Calculations on the C–Y complex (C$_{\mathrm{O}}$–Y$_{\mathrm{Hf}}$) in baddeleyite-type HfO$_2$ (charge 0, spin 1/2, on the O site with 3 Hf at a mean 2.08 Å, about C1 symmetry, nucleus: O with 1 C at 1.47 Å and 3 Hf at 2.22 Å, 1.47 Å from the atom with the most spin) with HSE06 yield an atomic p spin population ρ$_p$ (PAW sphere) of 0.040 electrons.